With WC, we obtain for tetragonal ordered Cd2Se0.5S0.5Po (space group I-4, No. 82) an isotropic shear modulus μ (Hill approximation) of 11.73 GPa, a Hill-averaged Young's modulus of 32.46 GPa, a maximum zone-centre vibrational frequency of the computational cell of 265.5 1/cm, a Hill-averaged Poisson ratio of 0.384, a polycrystalline P-wave velocity of 3.110 km/s and a S-wave velocity of the polycrystalline material of 1.352 km/s.

With SevenNet-0 (machine-learned potential), we obtain for triclinic Ta10IrPd (space group P-1, No. 2) an isotropic shear modulus μ (Hill approximation) of 24.69 GPa, a Hill-averaged Young's modulus of 71.21 GPa, a maximum zone-centre vibrational frequency of the computational cell of 144.0 1/cm, a mixing enthalpy with respect to C2/m Ta5Pd and C2/m Ta5Ir of -0.381 meV/atom, a Hill-averaged Poisson ratio of 0.442 and a polycrystalline P-wave velocity of 3.806 km/s.

Calculations on the (100) facet of orthorhombic Ti2VO4 (space group Fdd2, No. 43) (7.1 Å slab) with DFT (r2SCAN) (remark: doubtful) yield a valence band maximum below the vacuum level of 3.83 eV.

With r2SCAN+rVV10, we obtain for a sheet of monoclinic PdTa2Te6 (space group C2/m, No. 12) (2-layer) a calculated energy gap of 0.00 eV.

Calculations on Cr on the Sn site (CrSn) in L12 Ni3Sn (space group Pm-3m, No. 221) (1 out of 8) with r2SCAN+rVV10 (remark: doubtful) yield a substitutional energy of 1.10 eV.

Calculations on Mo on the Ge site (MoGe) in half-Heusler TiPtGe (1 out of 8) with DFT-PBEsol yield a total magnetic moment per cell of 2 Bohr magnetons and a largest atomic spin magnetic moment of 0.860 Bohr magnetons.

With WC, we obtain for N on the O site (NO) (next to 4 Gd) in rhombohedral Gd6MoO12 (space group R-3, No. 148) (doped with 8.33% nitrogen) a total magnetic moment per cell of 42.98 Bohr magnetons and a largest atomic spin magnetic moment of 6.891 Bohr magnetons.

With hybrid DFT (HSE06), we obtain for cubic Sr3PbO4 (space group Pm-3m, No. 221) (remark: doubtful: it includes the strain energy of another functional's geometry) a mixing enthalpy with respect to Fm-3m SrO and Fm-3m PbO of -38.57 meV/atom.

Calculations on the (100) facet of monoclinic RbAgInCl6 (space group C2, No. 5) (13.8 Å slab) with hybrid DFT (HSE06) (remark: doubtful: the gap is so narrow that the bands may be crossed or inverted) yield a calculated energy gap of 0.09 eV.

With hybrid DFT (HSE06), we obtain for the (001) facet of tetragonal YAgS2 (space group P-42_1m, No. 113) (4.1 Å slab) a valence band maximum below the vacuum level of 6.62 eV.

Calculations on Si on the C site (SiC) in tetragonal Sr2IrAuC (space group P4/mmm, No. 123) (1 out of 6) with DFT-PBEsol yield a mean density of states in a window of roughly ±0.4 eV centred on EF of 0.375 states/eV per atom.

Calculations on Zr4NiGe (space group I422) with hybrid DFT (HSE06) yield a mean density of states in a window of roughly ±0.2 eV centred on EF of 0.836 states/eV per atom.